{"formula": "reaction Cu(hfac)* + H* → Cu* + Hhfac* on Al/Cu-terminated θ-CuAl2(101)", "case": "Hhfac: hexafluoroacetylacetone (enol), hfac: hexafluoroacetylacetonate", "xc": "r2SCAN+rVV10//rev-vdW-DF2", "remark": "the same calculation in rev-vdW-DF2 missed its lab check; the saddle is only one stage's, and another may be higher; a lower path, on which other bonds change too, may exist; the barrier may be far too high, as the path may not begin at the reactant's lowest pose; DFT didn't follow the whole path", "E_act vs. separately adsorbed reactants [eV]": 2.45}
{"formula": "elementary step MoF6* + B* ⟶ MoF5* + BF* on B-precovered Mo(321) at 16.2 B per nm²", "case": "1.11 nm² cell", "xc": "r2SCAN+rVV10//rev-vdW-DF2", "remark": "the same calculation in rev-vdW-DF2 missed its lab check on clean surfaces' barriers; the search may have missed a lower arrangement of the layer", "E_act vs. separately adsorbed reactants [eV]": 1.30}